DFT results

We ran r²SCAN on Mg2Pt2Sc [#59] and found that its electrons per atom (filled shells, Sc 3d) is 1.8, its band centre from the Fermi level (filled shells, Sc 3d) is -2.86 eV, its electrons per atom (filled shells, Pt 5d) is 9.3 and its band centre from the Fermi level (filled shells, Pt 5d) is -3.58 eV. We ran r²SCAN on Cs2O7Sb4 [#2] and found that its electrons per atom (filled shells, Cs 5p) is 5.9, its band centre from the valence band top (filled shells, Cs 5p) is -7.72 eV, its electrons per atom (filled shells, Sb 5s) is 1.4, its band centre from the valence band top (filled shells, Sb 5s) is -6.22 eV, its electrons per atom (filled shells, Sb 5p) is 1.6 and its band centre from the valence band top (filled shells, Sb 5p) is -3.23 eV. We ran r²SCAN+rVV10 on tetrafluorogermane [#217] and found that its electrons per atom (filled shells, Ge 4s) is 0.5, its band centre from the valence band top (filled shells, Ge 4s) is -5.74 eV, its electrons per atom (filled shells, Ge 4p) is 0.7, its band centre from the valence band top (filled shells, Ge 4p) is -2.89 eV, its electrons per atom (filled shells, F 2p) is 5.5 and its band centre from the valence band top (filled shells, F 2p) is -1.32 eV. When AgAuLa [#71] is calculated with r²SCAN, the electrons per atom (filled shells, Au 5d) is 9.6 and the band centre from the Fermi level (filled shells, Au 5d) is -4.70 eV. When CN2O2V2 [#164] is calculated with r²SCAN, the electrons per atom (filled shells, N 2p) is 4.0 and the band centre from the valence band top (filled shells, N 2p) is -5.57 eV. When AsBaBrYb [#160] is calculated with r²SCAN+rVV10, the electrons per atom (filled shells, Ba 5p) is 5.9, the band centre from the Fermi level (filled shells, Ba 5p) is -14.29 eV, the electrons per atom (filled shells, Yb 5d) is 1.4, the electrons per atom (filled shells, Yb 4f) is 13.6, the band centre from the Fermi level (filled shells, Yb 4f) is -0.13 eV and the electrons per atom (filled shells, As 4s) is 1.6. When magnesium potassium phosphate [#14] is calculated with r²SCAN, the electrons per atom (filled shells, K 3p) is 6.0, the band centre from the valence band top (filled shells, K 3p) is -11.11 eV, the electrons per atom (filled shells, P 3p) is 1.0, the band centre from the valence band top (filled shells, P 3p) is -4.53 eV, the electrons per atom (filled shells, O 2p) is 5.2 and the band centre from the valence band top (filled shells, O 2p) is -2.26 eV. We ran r²SCAN on CaLa5Mg4 [#123] and found that its electrons per atom (filled shells, La 5d) is 2.7, its band centre from the Fermi level (filled shells, La 5d) is -1.01 eV, its electrons per atom (filled shells, La 4f) is 0.1 and its band centre from the Fermi level (filled shells, La 4f) is -0.59 eV. We ran r²SCAN on BaCa2O12Y6 [#174] and found that its electrons per atom (filled shells, Ba 5p) is 5.9, its band centre from the valence band top (filled shells, Ba 5p) is -11.12 eV, its electrons per atom (filled shells, Y 4d) is 1.2, its band centre from the valence band top (filled shells, Y 4d) is -1.90 eV, its electrons per atom (filled shells, O 2p) is 5.1 and its band centre from the valence band top (filled shells, O 2p) is -1.29 eV. When In2La6RhRu [#148] is calculated with r²SCAN, the electrons per atom (filled shells, Rh 4d) is 8.3, the band centre from the Fermi level (filled shells, Rh 4d) is -3.33 eV, the electrons per atom (filled shells, In 5s) is 1.3, the band centre from the Fermi level (filled shells, In 5s) is -5.01 eV, the electrons per atom (filled shells, In 5p) is 2.4 and the band centre from the Fermi level (filled shells, In 5p) is -0.93 eV. When ruthenium monosulfide [#129] is calculated with r²SCAN+rVV10, the electrons per atom (filled shells, Ru 4d) is 7.2, the band centre from the Fermi level (filled shells, Ru 4d) is -2.95 eV, the electrons per atom (filled shells, S 3p) is 4.1 and the band centre from the Fermi level (filled shells, S 3p) is -5.47 eV. When Gd2Mg3Ni2 [Cmmm] is calculated with r²SCAN, the electrons per atom (filled shells, Gd 5d) is 2.5, the band centre from the Fermi level (filled shells, Gd 5d) is -2.05 eV, the electrons per atom (filled shells, Gd 4f) is 7.1, the band centre from the Fermi level (filled shells, Gd 4f) is -5.06 eV, the electrons per atom (filled shells, Ni 3d) is 8.9 and the band centre from the Fermi level (filled shells, Ni 3d) is -1.90 eV. We ran r²SCAN on BaGdO3 [#167] and found that its electrons per atom (filled shells, O 2p) is 4.9 and its band centre from the Fermi level (filled shells, O 2p) is -1.56 eV. When γ′-Fe3NPt is calculated with r²SCAN, the electrons per atom (filled shells, Fe 3d) is 6.5, the band centre from the Fermi level (filled shells, Fe 3d) is -3.25 eV, the electrons per atom (filled shells, Pt 5d) is 9.1, the band centre from the Fermi level (filled shells, Pt 5d) is -3.60 eV, the electrons per atom (filled shells, N 2p) is 4.4 and the band centre from the Fermi level (filled shells, N 2p) is -6.67 eV. We ran r²SCAN on MgSc5Zr4 [#123] and found that its electrons per atom (filled shells, Sc 3d) is 1.8, its band centre from the Fermi level (filled shells, Sc 3d) is -1.05 eV, its electrons per atom (filled shells, Zr 4d) is 3.3 and its band centre from the Fermi level (filled shells, Zr 4d) is -1.11 eV. When FGaO [#14] is calculated with r²SCAN, the electrons per atom (filled shells, Ga 4s) is 0.5, the band centre from the valence band top (filled shells, Ga 4s) is -5.59 eV, the electrons per atom (filled shells, Ga 4p) is 0.7, the band centre from the valence band top (filled shells, Ga 4p) is -3.44 eV, the electrons per atom (filled shells, O 2p) is 5.0 and the band centre from the valence band top (filled shells, O 2p) is -1.74 eV. We ran r²SCAN+rVV10 on C4H12N18O4Zn [#14] and found that its electrons per atom (filled shells, N 2p) is 3.2, its band centre from the valence band top (filled shells, N 2p) is -4.57 eV, its electrons per atom (filled shells, H 1s) is 0.4 and its band centre from the valence band top (filled shells, H 1s) is -7.62 eV. When BaY2Rh9 [R-3m] is calculated with r²SCAN, the electrons per atom (filled shells, Ba 5p) is 5.9, the band centre from the Fermi level (filled shells, Ba 5p) is -12.65 eV, the electrons per atom (filled shells, Y 4d) is 1.9, the band centre from the Fermi level (filled shells, Y 4d) is -2.30 eV, the electrons per atom (filled shells, Rh 4d) is 8.3 and the band centre from the Fermi level (filled shells, Rh 4d) is -2.40 eV. When Al2Sb4Sr3 [#15] is calculated with r²SCAN+rVV10, the electrons per atom (filled shells, Al 3p) is 2.0, the electrons per atom (filled shells, Sb 5s) is 1.6, the band centre from the valence band top (filled shells, Sb 5s) is -9.16 eV, the electrons per atom (filled shells, Sb 5p) is 4.3 and the band centre from the valence band top (filled shells, Sb 5p) is -2.15 eV. We ran r²SCAN on BiF3N [#15] and found that its electrons per atom (filled shells, F 2p) is 5.6 and its band centre from the valence band top (filled shells, F 2p) is -2.12 eV. We ran r²SCAN+rVV10 on Sr4S3 [R-3m] and found that its electrons per atom (filled shells, S 3p) is 5.4 and its band centre from the Fermi level (filled shells, S 3p) is -4.19 eV. When Ca2N4PuU [#10] is calculated with r²SCAN, the electrons per atom (filled shells, Pu 5f) is 5.1, the band centre from the Fermi level (filled shells, Pu 5f) is -1.21 eV, the electrons per atom (filled shells, N 2p) is 4.1 and the band centre from the Fermi level (filled shells, N 2p) is -3.29 eV. When Bi2Ti9Zn [#123] is calculated with r²SCAN, the electrons per atom (filled shells, Ti 3d) is 3.0, the band centre from the Fermi level (filled shells, Ti 3d) is -1.28 eV, the electrons per atom (filled shells, Zn 3d) is 9.9, the band centre from the Fermi level (filled shells, Zn 3d) is -7.02 eV, the electrons per atom (filled shells, Bi 6s) is 1.6 and the band centre from the Fermi level (filled shells, Bi 6s) is -12.21 eV. When B12MgSi2 [#62] is calculated with r²SCAN, the electrons per atom (filled shells, Si 3p) is 2.6, the band centre from the valence band top (filled shells, Si 3p) is -2.69 eV, the electrons per atom (filled shells, B 2p) is 2.5 and the band centre from the valence band top (filled shells, B 2p) is -4.78 eV.